According to PBEsol on HSE06 geometries, Ag on Ti's site in tetragonal SrTiO3 (I4/mcm) (charge -1, spin 1, about C1 symmetry, nucleus: Sr with 12 O at 2.60 to 2.98 Å, 3.37 Å from the atom with the most spin, mean of 4 alike) (remark: some of the distortion may be the host's own; the isotropic part lacks core polarization) has an a_iso(⁸⁷Sr) of 0.56 MHz and a ⁸⁷Sr anisotropic hyperfine coupling b (A∥ = a + 2b) of -0.03 MHz.